Task: estimate the transition-state theory on HSE06-D3(BJ)//r²SCAN+rVV10 result for the reaction O-H* + LaCp3 → O-La(C5H5)2* + CpH (LaCp3 = tris(cyclopentadienyl)lanthanum) on amorphous SiO2 with 4.1 OH/nm² (cell footprint 1.45 nm², gas pressure set to 10 Pa) (remark: r2SCAN+rVV10 missed its lab check on sticking probabilities; one patch of a glass that a learned potential made; the slab has a lower form).
Answer: Arrhenius activation energy of the reaction from the adsorbed state (250 °C) 0.67 eV, log10 of the rate constant of the reaction from the adsorbed state in s⁻¹ (250 °C) 6.0, log10 of the reverse rate constant in s⁻¹ (250 °C) 4.9 and log10 of the reaction probability per collision (250 °C) 0.0